Computed values

| Compound | Space group | Case | Method | Remark | Result |
|---|---|---|---|---|---|
| Ir(C5H7O2)(CO)2 adsorbed on Ir(111) with 7.4 preadsorbed O per nm² | - | 1.61 nm² cell, acac: acetylacetonate | rev-vdW-DF2 | this method missed its lab check on clean surfaces | Ead (negative = bound) -1.84 eV; coverage-induced change in adsorption energy from the clean surface (positive if weaker) 1.14 eV |
| HfO2 | Pca2_1, No. 29 | Si_Hf-O_i complex, charge +2, at a 3-fold site of O, C1 symmetry, local vibrational mode: the highest of 4, an asymmetric O-O-Si stretch | r²SCAN | its lab check passed, but had no case like this | ²⁸Si→³⁰Si isotope shift of the harmonic frequency for the defect's Si atom -2.3 cm⁻¹; harmonic isotopic frequency shift on replacing ¹⁶O with ¹⁸O at both O sites of the defect -29.3 cm⁻¹; harmonic ¹⁶O → ¹⁸O isotope shift for an O atom 1.46 Å from the defect O atom -15.8 cm⁻¹ |
| product complex of the gas-phase protolysis Cu(P(CH3)3)Cp + HCOOH → Cu(P(CH3)3)(HCOO) + CpH | - | singlet | PW6B95-D3(BJ)//ωB97X-D3(BJ) | not checked against measurements | relative enthalpy at 298 K (vs. separated reactants) -37.9 kJ mol⁻¹ |
| ordered Hf0.5Zr0.5O2 | Pc, No. 7 | C_O-F_O complex, polar orthorhombic phase, Hf and Zr in alternate (001) planes, charge -2, spin 1/2, on the O site with 1 Hf and 2 Zr at a mean 2.11 Å and the O site with 2 Hf and 2 Zr at a mean 2.19 Å, about C1 symmetry, nucleus: Hf with 7 O at 2.03 to 2.26 Å, 3.38 Å from the atom with the most spin | HSE06 | - | ∫(ρ↑ − ρ↓) dV over the atom's Voronoi cell 0.019 electrons; atomic s spin population ρs (PAW sphere) 0.001 electrons; Nd↑ − Nd↓ in the atom's PAW sphere 0.018 electrons |
| gaseous Ru(CO)(PMe3) | - | name: carbonyl(trimethylphosphine)ruthenium | G0W0@ωB97X-D3(BJ)//ωB97X-D3(BJ) | not checked against measurements; a ground state's spin is unsure | ionisation energy of occupied level 19, counted from the highest, degenerate levels grouped 32.2 eV |
| bixbyite In2O3 | - | Ag_In center, charge +1, spin 1/2, on the In site with 6 O at a mean 2.18 Å, about Ci symmetry, nucleus: In with 6 O at 2.12 to 2.26 Å, 3.37 Å from the atom with the most spin, mean of 2 alike | PBEsol on HSE06 geometries | the isotropic part lacks core polarization | ¹¹⁵In isotropic hyperfine constant -42.6 MHz; axial component of the ¹¹⁵In hyperfine tensor, (A∥ − a_iso)/2 0.83 MHz |
| ZrSiO4 | I4_1/amd, No. 141 | N_O-V_O complex, charge +2, spin 1/2, about Cs symmetry, nucleus: Zr with 6 O at 2.05 to 2.33 Å and 1 N at 2.23 Å, 2.23 Å from the atom with the most spin | DD-PBE0 on HSE06 geometries | the isotropic part is numerically unsure by about 3 MHz; the isotropic part lacks core polarization | ⁹¹Zr Fermi contact term A_iso 14.6 MHz |
| monoclinic ZrO2 (P21/c) | - | clamped to the polar phase's (011) plane at -3% biaxial strain, in its own lowest orientation | r2SCAN+rVV10 | not checked against measurements | relative energy with respect to the ferroelectric Pca2_1 film -84.4 meV per formula unit |
| a-InGaZnO (In:Ga:Zn = 1:3:6) | - | O atom (bonded to 1 In, 1 Ga and 1 Zn; 3.78 Å from the defect) at an O vacancy holding two H (charge 0; as two H on metals; the missing O was bonded to 3 In and 1 Zn; nearest metals Zn at 2.3 Å, In at 2.3 Å, In at 2.4 Å, In at 2.5 Å and In at 3.0 Å) | r²SCAN | not checked against measurements; a learned potential made the glass; with the core hole its sign may differ | initial-state oxygen 1s core-electron binding energy minus its mean value in the film without defects 0.28 eV; initial-state oxygen 1s core-electron binding energy minus that of the same atom without the defect 0.03 eV |
| wurtzite AlN | P63mc | Zn on Al's site next to a vacancy of N, charge -2, atom: Al with 3 N at 1.90 to 1.94 Å and 1 Zn at 2.62 Å, 1.9 Å from the defect | PBEsol ΔSCF on r2SCAN geometries | such values missed their lab check, which had only other elements | Al 2p binding energy shift with respect to the pristine bulk -1.62 eV |
| ZnO | P6_3mc, No. 186 | Na interstitial at a perfect basal screw dislocation, Burgers vector 1/3⟨11-20⟩, line along ⟨11-20⟩, core structure: shuffle set, in the middle of a six-membered ring, one defect per 12.9 Å of line | dielectric-dependent r2SCAN hybrid on r2SCAN geometries | the same calculation in r2SCAN missed its lab check in Si | segregation energy to the dislocation for charge state +1, sign chosen so that positive means attraction 0.34 eV |
| Rh(100) with adsorbed CHCCCHCHCC | - | - | RPBE//rev-vdW-DF2 | the same calculation in rev-vdW-DF2 missed its lab check | E_f (vs. CH4(g), H2(g)) 9.50 eV |